compound & case & theory & remark & result \\
\hline
adsorbate-free Cu(100) surface & ordered monolayer of the phosphonic acid C11H25O3P (R-PO(OH)2 → RPO3H* + ½ H2, R = undecyl), grafting density 4.51 molecules/nm², 2 per simulation cell & r2SCAN+rVV10 on rev-vdW-DF2 geometries & this kind of calculation missed its lab check; such changes were mostly too negative & change in work function after coating (Δφ) -0.87 eV \\
bare Ru(0001) & ordered monolayer of the phosphonic acid C12H24F3O3P (R-PO(OH)2 → RPO3H* + ½ H2, R = 12,12,12-trifluorododecyl), 3.17 molecules per nm², 1 per cell & BEEF-vdW on rev-vdW-DF2 geometries & this kind of calculation missed its lab check; such changes were mostly too negative & change in work function after coating (Δφ) -1.39 eV \\
pristine TiN(100) & ordered monolayer of the phosphonic acid C6H7O3P (R-PO(OH)2 → RPO3* + H2, R = phenyl), grafting density 4.48 molecules/nm², 2 per simulation cell & r2SCAN+rVV10 on rev-vdW-DF2 geometries & this kind of calculation missed its lab check; such changes were mostly too negative & change in work function after coating (Δφ) 0.69 eV \\
adsorbate-free Au(111) surface & ordered monolayer of the carboxylic acid C13H26O2 (R-COOH → RCOO* + ½ H2, R = dodecyl), grafting density 3.92 molecules/nm², 2 per simulation cell & optB88-vdW on rev-vdW-DF2 geometries & this kind of calculation missed its lab check; such changes were mostly too negative; noisy by about 0.05 eV; without the herringbone reconstruction & change in work function after coating (Δφ) -0.72 eV \\
bare monoclinic HfO2(001) & ordered monolayer of the carboxylic acid C13H26O2 (R-COOH → RCOO* + H*, R = dodecyl, H* on a surface anion), 3.79 molecules per nm², 1 per cell & r2SCAN+rVV10 on rev-vdW-DF2 geometries & this kind of calculation missed its lab check; such changes were mostly too negative; includes a rearrangement of the surface & work function shift ΔΦ on coating (vacuum-level step, excluding band bending) -1.85 eV \\
adsorbate-free Mo(110) surface & ordered monolayer of the thiol C8H18S (R-SH → RS* + ½ H2, R = octyl), grafting density 3.58 molecules/nm², 1 per simulation cell & BEEF-vdW on rev-vdW-DF2 geometries & this kind of calculation missed its lab check; such changes were mostly too negative & change in work function after coating (Δφ) -1.46 eV \\
adsorbate-free W(110) surface & ordered monolayer of the phosphonic acid C4H11O3P (R-PO(OH)2 → RPO3* + H2, R = butyl), grafting density 4.04 molecules/nm², 2 per simulation cell & rev-vdW-DF2 & this kind of calculation missed its lab check; such changes were mostly too negative & change in work function after coating (Δφ) -1.73 eV \\
bare (0001) surface of α-Al$_2$O$_3$ & ordered monolayer of the phosphonic acid C2H7O3P (R-PO(OH)2 → RPO3H* + H*, R = ethyl, H* on a surface anion), grafting density 3.41 molecules/nm², 2 per simulation cell & rev-vdW-DF2 & this kind of calculation missed its lab check; such changes were mostly too negative; protons moved, so the layer isn't quite the equation's product; includes a rearrangement of the surface & work function shift ΔΦ on coating (vacuum-level step, excluding band bending) -0.82 eV \\
Si(111), with one H on each top Si atom & ordered monolayer of the alkyne C10H18 (Si-H* + R-C≡CH → Si-CH=CHR*, R = octyl), 3.91 molecules per nm², 2 per cell & BEEF-vdW on rev-vdW-DF2 geometries & this kind of calculation missed its lab check; such changes were mostly too negative & work function shift ΔΦ on coating (vacuum-level step, excluding band bending) -0.97 eV \\
clean anatase TiO$_2$(101) surface & ordered monolayer of the alcohol C4H10O (R-OH → RO* + H*, R = butyl, H* on a surface anion), grafting density 2.58 molecules/nm², 1 per simulation cell & rev-vdW-DF2 & this kind of calculation missed its lab check; such changes were mostly too negative; protons moved, so the layer isn't quite the equation's product & work function shift ΔΦ on coating (vacuum-level step, excluding band bending) -1.86 eV \\
adsorbate-free Ir(111) surface & ordered monolayer of the carboxylic acid C19H38O2 (R-COOH → RCOO* + ½ H2, R = octadecyl), grafting density 5.24 molecules/nm², 1 per simulation cell & BEEF-vdW on rev-vdW-DF2 geometries & this kind of calculation missed its lab check; such changes were mostly too negative & change in work function after coating (Δφ) -2.22 eV \\
adsorbate-free Co(0001) surface & ordered monolayer of the phosphonic acid C6H7O3P (R-PO(OH)2 → RPO3* + H2, R = phenyl), grafting density 4.76 molecules/nm², 2 per simulation cell & r2SCAN+rVV10 on rev-vdW-DF2 geometries & this kind of calculation missed its lab check; such changes were mostly too negative & change in work function after coating (Δφ) -1.99 eV \\
pristine Cu$_2$O(111) & ordered monolayer of the amine C6H7N (R-NH2 → RNH2*, R = phenyl), grafting density 4.84 molecules/nm², 3 per simulation cell & rev-vdW-DF2 & this kind of calculation missed its lab check; such changes were mostly too negative; a non-stoichiometric surface may be more stable; not every molecule is bonded to the surface; includes a rearrangement of the surface & work function shift ΔΦ on coating (vacuum-level step, excluding band bending) -1.66 eV \\
clean monoclinic WO$_3$(001) & ordered monolayer of the phosphonic acid C4H11O3P (R-PO(OH)2 → RPO3H* + H*, R = butyl, H* on a surface anion), grafting density 1.84 molecules/nm², 1 per simulation cell & r2SCAN+rVV10 on rev-vdW-DF2 geometries & this kind of calculation missed its lab check; such changes were mostly too negative; protons moved, so the layer isn't quite the equation's product & work function shift ΔΦ on coating (vacuum-level step, excluding band bending) -1.20 eV \\
bare Ag(111) & ordered monolayer of the phosphonic acid C8H19O3P (R-PO(OH)2 → RPO3H* + ½ H2, R = octyl), 4.63 molecules per nm², 1 per cell & BEEF-vdW on rev-vdW-DF2 geometries & this kind of calculation missed its lab check; such changes were mostly too negative & change in work function after coating (Δφ) -0.57 eV \\
(0001) plane of low quartz (α-SiO$_2$) with a silanol number of 9.7 OH/nm² (all geminal) & ordered monolayer of the silanetriol C11H26O4Si (O-H* + R-Si(OH)3 → O-Si(OH)2R* + H2O, R = 11-hydroxyundecyl), grafting density 4.87 molecules/nm², 1 per simulation cell & optB88-vdW on rev-vdW-DF2 geometries & this kind of calculation missed its lab check; such changes were mostly too negative; the silanes aren't cross-linked; includes a rearrangement of the surface & work function shift ΔΦ on coating (vacuum-level step, excluding band bending) -0.91 eV \\